Calculated properties

Crystal & Space group & Case & Method & Result \\
\hline
Ag$_{6}$GeSO$_{8}$ & I4$_{1}$/amd & Ag-site W (5-fold site), 1/12 substitution & PBEsol0 & net spin magnetic moment per cell 1 Bohr magnetons; largest local magnetic moment (spin contribution) 0.307 Bohr magnetons \\
NdTe$_{3}$ & Cmcm & ultrathin sheet, 1 layer thick & LDA+U+SOC & largest local magnetic moment (spin contribution) 2.812 Bohr magnetons; highest atom-resolved orbital moment m$_{L}$ in absolute value 3.904 Bohr magnetons \\